Calculated properties

At the r²SCAN level, non-crystalline SiZrON (33 at.% Si, 2.5 at.% Zr, 51.6 at.% O and 12.9 at.% N) (remark: a learned potential made the glass) shows a zero-frequency dielectric constant of 5.33.
At the r²SCAN level, non-crystalline IGZO (In:Zn:Ga = 59:27:14) (remark: a learned potential made the glass) shows a zero-frequency dielectric constant of 14.9.
According to r²SCAN, non-crystalline zirconium aluminum oxide (Al/(Zr+Al) = 0.33) (remark: a learned potential made the glass) has a zero-frequency dielectric constant of 18.3.
At the r²SCAN level, non-crystalline zirconium titanium yttrium oxide (Ti/(Zr+Ti+Y) = 0.4, Y/(Zr+Ti+Y) = 0.11) (remark: a learned potential made the glass) shows a zero-frequency dielectric constant of 23.8.
At the r²SCAN level, non-crystalline zinc hafnium tin zirconium oxide (Hf/(Zn+Hf+Sn+Zr) = 0.27, Sn/(Zn+Hf+Sn+Zr) = 0.22, Zr/(Zn+Hf+Sn+Zr) = 0.12) (remark: a learned potential made the glass) shows a zero-frequency dielectric constant of 16.7.
At the r²SCAN level, non-crystalline Se-Ge-As-Te (22 at.% Ge, 13 at.% As and 6 at.% Te, balance Se) (remark: a learned potential made the glass) shows a zero-frequency dielectric constant of 10.4.
According to r²SCAN, non-crystalline Se-Sb-Ge (35 at.% Sb and 26 at.% Ge, balance Se) (remark: a learned potential made the glass) has a zero-frequency dielectric constant of 23.3.
According to r²SCAN, non-crystalline germanium zirconium hafnium bismuth oxide (Zr/(Ge+Zr+Hf+Bi) = 0.21, Hf/(Ge+Zr+Hf+Bi) = 0.09, Bi/(Ge+Zr+Hf+Bi) = 0.06) (remark: a learned potential made the glass) has a zero-frequency dielectric constant of 10.7.
According to r²SCAN, non-crystalline IZO (In:Zn = 64:36) (remark: a learned potential made the glass) has a zero-frequency dielectric constant of 15.8.
According to r²SCAN, amorphous Hf72Al28 oxynitride with 50% N (remark: a learned potential made the glass) has a zero-frequency dielectric constant of 21.9.
At the r²SCAN level, non-crystalline Si-Se-S (36 at.% Se and 21 at.% S, balance Si) (remark: a learned potential made the glass) shows a zero-frequency dielectric constant of 6.78.
According to r²SCAN, non-crystalline AlSiON (25.9 at.% Al, 13.4 at.% Si, 51 at.% O and 9.7 at.% N) (remark: a learned potential made the glass) has a zero-frequency dielectric constant of 7.22.
According to r²SCAN, non-crystalline hafnium tantalum aluminum oxide (Ta/(Hf+Ta+Al) = 0.33, Al/(Hf+Ta+Al) = 0.22) (remark: a learned potential made the glass) has a zero-frequency dielectric constant of 16.1.
According to r²SCAN, non-crystalline hafnium niobium oxide (Nb/(Hf+Nb) = 0.3) (remark: a learned potential made the glass) has a zero-frequency dielectric constant of 20.5.
At the r²SCAN level, non-crystalline aluminum titanium hafnium oxide (Ti/(Al+Ti+Hf) = 0.36, Hf/(Al+Ti+Hf) = 0.21) (remark: a learned potential made the glass) shows a zero-frequency dielectric constant of 17.1.
At the r²SCAN level, amorphous Zn45In34Sn21 oxide (remark: a learned potential made the glass) shows a zero-frequency dielectric constant of 15.0.